HSE06 predicts that B2 CdCa (space group #221) (structure optimized with r2SCAN) has a ρ₀λ product (constant mean free path approximation) of 10.4 ×10⁻¹⁶ Ω m².

LAK gives orthorhombic InCa$_2$ (space group #62) (r2SCAN-relaxed structure, b < a < c) a resistivity–mean free path product for transport along a, constant-λ approximation of 35.6 ×10⁻¹⁶ Ω m², a (ρ₀λ)_b, constant mean free path of 28.2 ×10⁻¹⁶ Ω m², a resistivity–mean free path product for transport along c, constant-λ approximation of 59.8 ×10⁻¹⁶ Ω m² and a ρ×λ figure of merit (constant mean free path, from the isotropic average of the conductivity tensor) of 37.4 ×10⁻¹⁶ Ω m².

HSE06 predicts that L12 Pb$_3$La (space group #221) (structure optimized with r2SCAN) has a ρ₀λ product (constant mean free path approximation) of 10.7 ×10⁻¹⁶ Ω m².

PBEsol gives YZnSn (space group P63/mmc) (r2SCAN structure) a resistivity–mean free path product for transport along a, constant-λ approximation of 37.7 ×10⁻¹⁶ Ω m², a resistivity–mean free path product for transport along c, constant-λ approximation of 85.0 ×10⁻¹⁶ Ω m² and a ρ×λ figure of merit (constant mean free path, from the isotropic average of the conductivity tensor) of 46.3 ×10⁻¹⁶ Ω m².

PBEsol predicts that tetragonal Hg$_2$Rh (space group #123) (structure optimized with r2SCAN) has a resistivity–mean free path product for transport along a, constant-λ approximation of 14.1 ×10⁻¹⁶ Ω m², a resistivity–mean free path product for transport along c, constant-λ approximation of 18.5 ×10⁻¹⁶ Ω m² and a ρ×λ figure of merit (constant mean free path, from the isotropic average of the conductivity tensor) of 15.3 ×10⁻¹⁶ Ω m².

LAK gives tetragonal InPd$_5$As (space group #123) (structure optimized with r2SCAN) a resistivity–mean free path product for transport along a, constant-λ approximation of 35.3 ×10⁻¹⁶ Ω m², a resistivity–mean free path product for transport along c, constant-λ approximation of 25.3 ×10⁻¹⁶ Ω m² and a ρ×λ figure of merit (constant mean free path, from the isotropic average of the conductivity tensor) of 31.2 ×10⁻¹⁶ Ω m².

r2SCAN + spin-orbit coupling gives Nb2AlC MAX phase (space group P63/mmc) (r2SCAN structure) a resistivity–mean free path product for transport along a, constant-λ approximation of 9.93 ×10⁻¹⁶ Ω m², a resistivity–mean free path product for transport along c, constant-λ approximation of 43.4 ×10⁻¹⁶ Ω m² and a ρ×λ figure of merit (constant mean free path, from the isotropic average of the conductivity tensor) of 13.4 ×10⁻¹⁶ Ω m².

PBEsol predicts that V3GeC (space group Cmcm) (r2SCAN structure, axes a < c < b) has a resistivity–mean free path product for transport along a, constant-λ approximation of 20.5 ×10⁻¹⁶ Ω m², a (ρ₀λ)_b, constant mean free path of 19.7 ×10⁻¹⁶ Ω m², a resistivity–mean free path product for transport along c, constant-λ approximation of 9.44 ×10⁻¹⁶ Ω m² and a ρ×λ figure of merit (constant mean free path, from the isotropic average of the conductivity tensor) of 14.6 ×10⁻¹⁶ Ω m².

PBEsol predicts that RhSi (space group Pnma) (remark: not checked against measurements) has a resistivity–mean free path product for transport along a, constant-λ approximation of 107 ×10⁻¹⁶ Ω m², a (ρ₀λ)_b, constant mean free path of 17.6 ×10⁻¹⁶ Ω m², a resistivity–mean free path product for transport along c, constant-λ approximation of 31.0 ×10⁻¹⁶ Ω m² and an orientation-averaged ρ₀λ figure of merit in the constant-mean-free-path approximation of 30.5 ×10⁻¹⁶ Ω m².

r2SCAN + spin-orbit coupling gives tetragonal Co$_2$ZrSi$_2$ (space group #139) (structure optimized with r2SCAN) a resistivity–mean free path product for transport along a, constant-λ approximation of 16.9 ×10⁻¹⁶ Ω m², a resistivity–mean free path product for transport along c, constant-λ approximation of 8.73 ×10⁻¹⁶ Ω m² and a ρ×λ figure of merit (constant mean free path, from the isotropic average of the conductivity tensor) of 12.9 ×10⁻¹⁶ Ω m².

LAK gives hexagonal InPtLa (space group #189) (structure optimized with r2SCAN) a resistivity–mean free path product for transport along a, constant-λ approximation of 24.7 ×10⁻¹⁶ Ω m², a resistivity–mean free path product for transport along c, constant-λ approximation of 12.9 ×10⁻¹⁶ Ω m² and a ρ×λ figure of merit (constant mean free path, from the isotropic average of the conductivity tensor) of 18.9 ×10⁻¹⁶ Ω m².

PBEsol gives tetragonal Be$_{12}$Nb (space group #139) (structure optimized with r2SCAN) a resistivity–mean free path product for transport along a, constant-λ approximation of 20.0 ×10⁻¹⁶ Ω m², a resistivity–mean free path product for transport along c, constant-λ approximation of 11.2 ×10⁻¹⁶ Ω m² and a ρ×λ figure of merit (constant mean free path, from the isotropic average of the conductivity tensor) of 15.9 ×10⁻¹⁶ Ω m².

HSE06 gives HfMoP (space group P-62m) (r2SCAN structure) a resistivity–mean free path product for transport along a, constant-λ approximation of 42.7 ×10⁻¹⁶ Ω m², a resistivity–mean free path product for transport along c, constant-λ approximation of 15.7 ×10⁻¹⁶ Ω m² and a ρ×λ figure of merit (constant mean free path, from the isotropic average of the conductivity tensor) of 27.1 ×10⁻¹⁶ Ω m².

r2SCAN + spin-orbit coupling gives rhombohedral GeP$_3$ (space group #166) (structure optimized with r2SCAN) a resistivity–mean free path product for transport along a, constant-λ approximation of 26.2 ×10⁻¹⁶ Ω m², a resistivity–mean free path product for transport along c, constant-λ approximation of 16.5 ×10⁻¹⁶ Ω m² and a ρ×λ figure of merit (constant mean free path, from the isotropic average of the conductivity tensor) of 21.9 ×10⁻¹⁶ Ω m².

r2SCAN gives LaB6 (space group Pm-3m) (r2SCAN structure) a ρ₀λ product (constant mean free path approximation) of 16.5 ×10⁻¹⁶ Ω m².

PBEsol gives hexagonal Bi$_3$CuZr$_5$ (space group #193) (structure optimized with r2SCAN) a resistivity–mean free path product for transport along a, constant-λ approximation of 46.0 ×10⁻¹⁶ Ω m², a resistivity–mean free path product for transport along c, constant-λ approximation of 12.4 ×10⁻¹⁶ Ω m² and a ρ×λ figure of merit (constant mean free path, from the isotropic average of the conductivity tensor) of 24.2 ×10⁻¹⁶ Ω m².